First-principles data

We ran DFT (LDA) on ScNaTe2 (space group R-3m, #166) and found that its onset of strong absorption (10 per μm) is 1.376 eV, its reflectance at 589 nm is 39.45 %, its refractive index at 589 nm is 3.117, its extinction coefficient at 589 nm is 1.908, its refractive index at 193 nm is 1.458 and its extinction coefficient at 193 nm is 2.033.
When TiSe2 (space group P63mc, #186) is calculated with OFR2 (remark: doubtful: the average over energy may be far from the value at the Fermi level itself, and can even change the other way), the density of states within about 0.2 eV of the Fermi level is 0.291 states/eV per atom.